DFT results

Task: estimate the ωB97M-V//PBE0-D3(BJ) result for the gas-phase reaction AlMeCl2 + HF → AlMeFCl + HCl.
Answer: Gibbs free energy of reaction at 298 K and 1 bar -25 kJ mol⁻¹, Gibbs free energy of reaction at 500 K and 1 bar -25 kJ mol⁻¹ and Gibbs free energy of reaction at 700 K and 1 bar -26 kJ mol⁻¹

Task: estimate the ωB97M-V//PBE0-D3(BJ) result for the gas-phase reaction [TaMe5]2 → 2 TaMe5 (remark: not checked against measurements; the dimer is a loose pair).
Answer: Gibbs free energy of reaction at 298 K and 1 bar -33 kJ mol⁻¹, Gibbs free energy of reaction at 500 K and 1 bar -70 kJ mol⁻¹ and Gibbs free energy of reaction at 700 K and 1 bar -106 kJ mol⁻¹